First-principles data

* In2O3-SnO2-Ga2O3 glass (40.9 mol% In2O3 and 10.6 mol% Ga2O3, balance SnO2): r2SCAN+rVV10 (remark: a learned potential made the glass) density 6.626 g/cm³, Young's modulus 123 GPa, mean coordination of the cations 5.65, mean bond length 2.102 Å, formation energy -1.82 eV/atom
* Te60Ge32Se8 glass: r2SCAN+rVV10 (remark: a learned potential made the glass) density 5.312 g/cm³, Young's modulus 22.5 GPa, mean coordination 2.70, mean bond length 2.642 Å, formation energy 0.0288 eV/atom
* amorphous Sn70In16Zr14 oxide: r2SCAN+rVV10 (remark: a learned potential made the glass) density 6.376 g/cm³, Young's modulus 123 GPa, mean coordination of the cations 5.92, mean bond length 2.093 Å, formation energy -2.01 eV/atom
* Ta2O5-HfO2-SiO2-SrO glass (molar ratio 44.9:33.3:11.6:10.1): r2SCAN+rVV10 (remark: a learned potential made the glass) density 7.190 g/cm³, Young's modulus 90.1 GPa, mean coordination of the cations 5.69, mean bond length 2.030 Å, formation energy -3.20 eV/atom
* HfO2-Sc2O3 glass (molar ratio 79.5:20.5): r2SCAN+rVV10 (remark: a learned potential made the glass) density 7.703 g/cm³, Young's modulus 132 GPa, mean coordination of the cations 6.13, mean bond length 2.101 Å, formation energy -3.75 eV/atom
* Al2O3-HfO2-SiO2 glass (molar ratio 70.9:17.1:12): r2SCAN+rVV10 (remark: a learned potential made the glass) density 3.933 g/cm³, Young's modulus 150 GPa, mean coordination of the cations 4.75, mean bond length 1.843 Å, formation energy -3.25 eV/atom
* Te58.2As15Si14Se12.8 glass: a learned potential density 4.784 g/cm³, number density 28.94 atoms/nm³, mean coordination 2.516
* Se42.9S35.1Ga13Ge9 glass: a learned potential density 3.478 g/cm³, number density 34.48 atoms/nm³, mean coordination 2.496
* Hf0.52Sr0.39Y0.09O1.41N0.11 glass: r2SCAN+rVV10 (remark: a learned potential made the glass) density 7.020 g/cm³, Young's modulus 100 GPa, mean coordination of the cations 6.11, mean bond length 2.309 Å, formation energy -3.42 eV/atom
* amorphous Sn71Al29 oxide: r2SCAN+rVV10 (remark: a learned potential made the glass) density 5.843 g/cm³, Young's modulus 140 GPa, mean coordination of the cations 5.54, mean bond length 2.007 Å, formation energy -2.10 eV/atom
* Si0.84Al0.16O1.42N0.33 glass: r2SCAN+rVV10 (remark: a learned potential made the glass) density 2.477 g/cm³, Young's modulus 97.3 GPa, mean coordination of the cations 4.01, mean bond length 1.677 Å, formation energy -2.54 eV/atom
* SiO2-ZrO2-Al2O3-SrO glass (molar ratio 70.5:20.7:3.6:5.2): r2SCAN+rVV10 (remark: a learned potential made the glass) density 3.004 g/cm³, Young's modulus 75.8 GPa, mean coordination of the cations 4.54, mean bond length 1.830 Å, formation energy -3.12 eV/atom
* amorphous As40Ge25Se35: r2SCAN+rVV10 (remark: a learned potential made the glass) density 4.625 g/cm³, Young's modulus 25.5 GPa, mean coordination 2.89, mean bond length 2.446 Å, formation energy -0.0404 eV/atom
* Al2O3-HfO2-SrO-SiO2 glass (molar ratio 24.2:32.3:23.6:19.9): r2SCAN+rVV10 (remark: a learned potential made the glass) density 5.099 g/cm³, Young's modulus 104 GPa, mean coordination of the cations 5.32, mean bond length 2.076 Å, formation energy -3.37 eV/atom
* Se63S27Sb10 glass: r2SCAN+rVV10 (remark: a learned potential made the glass) density 3.894 g/cm³, Young's modulus 12.5 GPa, mean bond length 2.366 Å, formation energy 0.0467 eV/atom
* Te77Sb23 glass: r2SCAN+rVV10 (remark: a learned potential made the glass) density 5.894 g/cm³, Young's modulus 21.8 GPa, mean coordination 2.57, mean bond length 2.914 Å, formation energy 0.0431 eV/atom